Calculated properties

crystal	symmetry	case	functional	remark	result
a Ti vacancy in a stack of amorphous HfO2 between TiN(001) electrodes with 5.2 more O per nm²	-	4.3 Å inside the electrode from interface 1, at a site bonded to 6 N, 8.6×10¹³ per cm²	LAK	one site in one model; not checked against measurements	formation energy at the electrode's Fermi level (against hcp Ti) 2.50 eV
amorphous In-Zn oxide (In:Zn = 1:3)	-	O atom (bonded to 2 In and 2 Zn; 3.16 Å from the defect) at an O vacancy holding one H (charge -1; as H on metal; the missing O was bonded to 1 In and 3 Zn; nearest metals Zn at 1.5 Å, Zn at 1.9 Å, In at 2.2 Å, Zn at 2.7 Å and Zn at 2.9 Å)	r²SCAN	not checked against measurements; a learned potential made the glass; it may ionize in a larger cell; metals trap two of the electrons, and in HSE06 such forms are almost never as stable as charge +1; without the cell's charged background, about 0.2 eV higher per unit of positive charge; with the core hole its sign may differ	initial-state O 1s binding-energy shift (relative to its element's mean in the defect-free film) 0.59 eV; initial-state O 1s binding-energy shift (relative to the same atom without the defect) 0.06 eV
substitutional Cu on an Ga site near the amorphous Al$_{2}$O$_{3}$/amorphous InGa$_{3}$Zn$_{2}$O$_{8}$ interface	-	d = 0.4 Å from interface 1 into a-InGa$_{3}$Zn$_{2}$O$_{8}$, local coordination 4 × O	HISS	one site in one model; not converged with the cell's size	effective correlation energy U (charge -1) 1.72 eV
product-side complex on the gas-phase ligand-exchange pathway from SiBr$_{3}$CH$_{3}$ + Al(CH$_{3}$)$_{3}$ to SiBr$_{2}$(CH$_{3}$)$_{2}$ + Al(CH$_{3}$)$_{2}$Br	-	singlet state	r²SCAN-D4//ωB97X-D3(BJ)	not checked against measurements	enthalpy at 298 K relative to the separated reactants -137.3 kJ/mol
OH-terminated α-Al$_{2}$O$_{3}$(0001) with 15.3 bridging OH nm⁻²	-	band of the antisymmetric C-H stretch of CH3 bonded to Si (6 modes per cell) at the reacting site before the step O-SiMe3* + Al2Me6 → O-Al2Me5* + SiMe4 (earlier: SiMe3(NMe2) binds at O-H and loses NMe2 as HNMe2), slab model with a cell area of 1.4 nm²	r²SCAN+rVV10	not checked against measurements	infrared intensity (per cell, field normal to the surface) 32 km/mol
reaction Ti(N(CH3)2)2Cl2(g) + 6 SiHCl3(g) → TiSi2(s) + 3 SiCl4(g) + 2 CH3NCH2(g) + SiCl2(g) + H2(g) + 6 HCl(g)	-	-	optB88-vdW//rev-vdW-DF2	this method missed its lab check, putting depositions too far uphill	electronic reaction energy 9.62 eV; reaction free energy with each gas at 1 bar (200 °C) 5.52 eV; reaction free energy with each gas at 1 bar (300 °C) 4.78 eV; reaction free energy with each gas at 1 bar (400 °C) 4.03 eV
trigonal yttrium oxyfluoride	-	vanadium replacing Y	HSE	less sure for a partly filled d or f shell; a charge may not be stable; the carriers may be the host's own; the host's gap may be too narrow; this method missed its lab check	transition level above valence band (-2/-3) 6.42 eV; transition level below conduction band (-2/-3) 0.22 eV
a-In–Ga–Zn–O with cation ratio In:Ga:Zn = 3:2:1	-	Zn atom (bonded to 4 O at 1.91 to 2.12 Å), quenched sample no. 4, free of defects	LAK on r²SCAN geometries	such values missed their lab check; a learned potential made the glass	quadrupole coupling C_Q of ⁶⁷Zn 32.7 MHz
RhCl(PF3)2 adsorbed on Rh(211) precovered with 5.6 Cl per nm²	-	1.78 nm² cell	rev-vdW-DF2	this method missed its lab check on clean surfaces; a bond is so stretched that an adsorbate may be little more than its pieces; an adsorbed state may be short-lived; it may split as it lands	adsorption energy (negative if bound) -2.93 eV; change in adsorption energy from the clean surface (positive if weaker) 1.31 eV
B1 N1	F-43m, #216	Cu-on-B substitution, charge 0, spin 1, about C2v symmetry, nucleus: N with 3 B at 1.53 to 1.54 Å and 1 Cu at 1.82 Å, 1.82 Å from the atom with the most spin, mean of 2 alike	r²SCAN on HSE06 geometries	-	quadrupole coupling eQVzz/h of ¹⁴N 0.67 MHz; net spin on the atom (in its Voronoi cell) 0.302 electrons
H interstitial defect in amorphous SnO$_{2}$	-	156-atom supercell, sample 5	HSE06 + transition-state theory with r²SCAN prefactors	a learned potential made the glass; the activation energy is too high, to judge by measurements on In-Ga-Zn oxides	log10 of the defect's diffusivity in cm²/s (charge +1, at 100 °C) -16.1; log10 of the defect's diffusivity in cm²/s (charge +1, at 200 °C) -13.0; log10 of the defect's diffusivity in cm²/s (charge +1, at 300 °C) -11.0; log10 of the defect's diffusivity in cm²/s (charge +1, at 400 °C) -9.6
CH$_{3}$OH* → CH$_{3}$O* + H* on Ru(10-15) precovered with 5.9 C$_{2}$H$_{5}$/nm²	-	periodic surface cell of 1.35 square nanometres	harmonic transition-state theory on optB88-vdW//rev-vdW-DF2	the same calculation in rev-vdW-DF2 missed its lab check on clean surfaces' barriers; the layer has a lower arrangement that the search missed; the search may have missed a lower arrangement of the layer; any barrier to entering the layer is left out	log10 of the reaction probability per collision from the gas (300 °C, if the layer doesn't block it) -3.6
gaseous HfCl2	-	name: hafnium dichloride	binary-encounter-Bethe (BEB) theory on G0W0 levels//ωB97X-D3(BJ)	not checked against measurements	total electron-impact ionization cross section at 50 eV 11.9 Å²; total electron-impact ionization cross section at 70 eV 12.1 Å²; total electron-impact ionization cross section at 100 eV 11.3 Å²; total electron-impact ionization cross section at 200 eV 8.60 Å²; total electron-impact ionization cross section at 500 eV 4.88 Å²; total electron-impact ionization cross section at 1000 eV 2.92 Å²
bare Si(111), with adatoms and rest atoms (2×2)	-	surface Si atom (bonded to 3 Si, and to C of the adsorbate; 0.3 Å above the adsorbate-free surface's top heavy atom) beside reacted AlMe2Cl (split into CH3AlCl (on Si) and CH3 (on Si)), coverage 0.65 per nm²	r²SCAN+rVV10	the real surface's full reconstruction is left out; other products may be lower	shortest bond length Si-Si 2.42 Å; longest bond length Si-Si 2.48 Å; bond length Si-C (to the adsorbate) 1.88 Å
bilayer of GaSe-type GaInSe2 (Se-Ga-In-Se from the bottom) on ZrSe2 in AbC CbbC stacking	-	stacking sequence read from the bottom up, capital letters denote anions, lattice-matched by strain	rev-vdW-DF2	not checked against measurements	electrostatic potential step (vacuum above minus below) -78.7 mV
free-standing Hf$_{0.5}$Zr$_{0.5}$O$_{2}$ slab (parent phase: monoclinic P21/c, orientation: (111), cation layers: 6)	-	Hf/Zr planar ordering, bare, 1 Sr_Hf and 1 V_O per 49 Å² cell, dopants in the central layers	one-shot HSE06 on r²SCAN+rVV10 orbitals and geometries	not checked against measurements; the k-mesh can miss a band edge	ionisation energy (face with the higher vacuum level) 7.91 eV; ionisation energy (face with the lower vacuum level) 7.55 eV; electron affinity (face with the higher vacuum level) 2.79 eV; electron affinity (face with the lower vacuum level) 2.42 eV; calculated band gap (counting any surface states) 5.1 eV
amorphous In-Ga-Zn oxide (In:Ga:Zn = 3:1:1)	-	Zn atom (bonded to 4 O at 1.93 to 2.05 Å), defect-free, quenched sample 7	r²SCAN with semicore states	such values missed their lab check; a learned potential made the glass	quadrupole coupling C_Q of ⁶⁷Zn -20.8 MHz
zircon-type hafnium silicate	-	($\mathrm{P_{Si}}$–$\mathrm{Si_{Hf}}$) defect complex, charge 0, spin 1/2, about C1 symmetry, nucleus: O with 1 Si at 1.59 Å and 1 Hf at 2.09 Å, 2.69 Å from the atom with the most spin	r²SCAN on HSE06 geometries	in a test radical the isotropic part was over 25% off the all-electron value	isotropic ¹⁷O hyperfine coupling a -60.3 MHz; axial ¹⁷O hyperfine coupling b (A∥ = a + 2b) -5.11 MHz
CHCN on the (001) face of Al/Cu-terminated η2-CuAl in the b < c < a setting	-	-	RPBE//rev-vdW-DF2	the same calculation in rev-vdW-DF2 missed its lab check	formation energy (against CH4(g), NH3(g) and H2(g)) 3.36 eV
amorphous Ru45Ta30N25	-	melt-quenched, atoms at rest	LDA + Kubo-Greenwood on PBEsol geometries	the same calculation in r2SCAN missed its lab check on glasses; a learned potential made the glass	residual resistivity 175 μΩ cm
OH-terminated α-cristobalite SiO$_{2}$(101) with 4.9 OH nm⁻² as single silanols	-	reaction O-AlMe(OiPr)* + H2O2 → O-Al(OMe)(OiPr)* + H2O (oxidant's insertion; following O-H* + AlMe2(OiPr) → O-AlMe(OiPr)* + CH4; the grafted Al is bonded to one O and one OH of the surface), computational cell spanning 1.63 nm^2	r²SCAN+rVV10	-	change in the cell's outward dipole (after the step, with any gaseous product gone, from the surface before the step) 0.01 e Å
H-modified Al(111) (1.2 H nm⁻² added to the bare surface)	-	recoil ejection of AlH from the surface, kick along the outward normal to the group AlH as a whole, which has 9 Al-Al and 2 H-Al bonds to the surface and whose Al lies 0.86 Å below the highest atom, 0.83 nm² cell at 0 K, one trajectory after a recoil of 4.734 eV, the departing fragment being the kicked atoms with any ligands that hung on them, less any that have broken away	r²SCAN molecular dynamics	-	greatest force pulling the departing fragment back 1.60 eV/Å; rise of the departing fragment at the greatest force 3.58 Å
product-side complex on the gas-phase ligand-exchange pathway from ReF$_{6}$ + Al(CH$_{3}$)$_{2}$Cl to ReClF$_{5}$ + Al(CH$_{3}$)$_{2}$F	-	multiplicity: doublet	ωB97X-D3(BJ)	-	Re-F distance (bond that the reaction breaks) 2.08 Å; Re-F Mayer bond order (bond that the reaction breaks) 0.47; Al-Cl distance (bond that the reaction breaks) 3.84 Å; Al-Cl Mayer bond order (bond that the reaction breaks) 0.00; Re-Cl distance (bond that the reaction forms) 2.23 Å; Re-Cl Mayer bond order (bond that the reaction forms) 1.26
a-In–Ga–Zn–O with cation ratio In:Ga:Zn = 1:1:4	-	O atom (neighbours Zn at 1.93 Å (which has 4 O), Zn at 1.98 Å (4 O), Zn at 1.99 Å (4 O), In at 2.39 Å (5 O); 2.51 Å from the defect) at interstitial H (charge -1; as H on metal; nearest metals In at 1.8 Å, In at 2.1 Å, Zn at 2.2 Å, Zn at 2.4 Å and Zn at 3.2 Å)	LAK ΔSCF on r²SCAN geometries	not checked against measurements; a learned potential made the glass; usually not the lowest form at this charge; without the cell's charged background, about 0.2 eV higher per unit of positive charge	core-level O 1s binding-energy shift (relative to its element's mean in the defect-free film) -0.44 eV
amorphous Ga-Zn-O with Ga:Zn = 1:2	-	O atom (bonded to 1 Ga and 2 Zn; 3.58 Å from the defect) at an O vacancy holding two H (charge +2; as one H on metal and a hydroxyl; the missing O was bonded to 4 Zn; nearest metals Zn at 1.8 Å, Zn at 1.9 Å, Zn at 2.1 Å, Zn at 2.4 Å and Zn at 3.4 Å)	r²SCAN	such values missed their lab check; a learned potential made the glass	quadrupole coupling C_Q of ¹⁷O 3.89 MHz; field-gradient asymmetry η 0.78
OSG (SiCOH) with a Si-CH$_{2}$-Si to Si-O-Si ratio of 1:3 (Si$_{32}$C$_{16}$O$_{48}$H$_{32}$ cell)	-	reaction Si-C + HBr → Si-Br + H-C of one molecule with one Si-C bond, at one 1.87 Å Si–C linkage selected for a low-energy saddle point, target Si bonded to 2 O and 2 C, leaving C to 2 H and 2 Si, with Si–C–X angles of 109°, 110° and 111°	r²SCAN+rVV10	the glass is a bond-switching model	zero-point correction to the energy of the molecule beside the bond before it reacts (relative to the free gas and the empty glass) 0.05 eV; zero-point correction to the reaction energy (from the free gas and the empty glass) 0.17 eV
initially unpassivated 4H-SiC(11-20) with 1.9 nm⁻² adsorbed H	-	removal of one surface atom as SiH(g), in-plane supercell area: 1.07 nm2	HSE06//r²SCAN+rVV10	not checked against measurements; an upper bound	removal energy (at the easiest site found, with any ligands taken from the surface) 9.30 eV
one N atom on free-standing monolayer 1H-MoS$_{2}$ with O in place of one S of the upper face	-	at the transition state for permeation	r²SCAN+rVV10	-	harmonic wavenumber of the guest with the sheet held still (highest mode) 793 cm-1; harmonic wavenumber of the guest with the sheet held still (2nd highest mode) 634 cm-1; harmonic wavenumber of the guest with the sheet held still (3rd highest mode) 440 cm-1
initially bare cubic TaN(100), then modified (added Cl: 1.3 per nm²)	-	recoil ejection of Cl from the surface, primary knock-on atom Cl in the topmost position, 1 Cl–Ta bond to the slab, directed along the normal toward vacuum, 0.77 nm² cell, 0 K	r²SCAN	-	length of its Cl-Ta bond to the surface (before the kick) 2.42 Å; Bader charge of the kicked Cl (before the kick) -0.68 e; mean Bader charge of the Ta bonded to it (before the kick) 2.10 e
amorphous In-Zn-O with In:Zn = 2:1	-	In atom (bonded to 6 O at 2.04 to 2.35 Å), quenched sample no. 6, free of defects	LAK on r²SCAN geometries	such values missed their lab check, which had only other elements; a learned potential made the glass	quadrupole coupling C_Q of ¹¹⁵In -325 MHz
reaction Ni(CH2CHCH2)(Cp)* → Ni(CH2CHCH2)* + (Cp)* on Ni-terminated δ-Ni2Si(100) (axes b < a < c) precovered with 13.4 Si per nm²	-	periodic surface cell of 1.05 square nanometres	r²SCAN+rVV10//rev-vdW-DF2	the same calculation in rev-vdW-DF2 missed its lab check on clean surfaces' barriers; DFT didn't follow the whole path; it binds differently on the clean surface	energy of the transition state less that on the clean surface, both relative to the gas 1.24 eV
polar orthorhombic Pca21 phase of ZrO$_{2}$ codoped with nitrogen on 3.12% and fluorine on 3.12% of the anion sites	-	Zr$_{32}$O$_{60}$N$_{2}$F$_{2}$ simulation cell under stress-free conditions, homogeneous 180° switching through the Pbcm structure with oxygen crossing the metal-atom planes	r²SCAN+rVV10	-	mean travel of the anions relative to the cations 0.706 Å; effective charge of an anion over its travel -1.96 e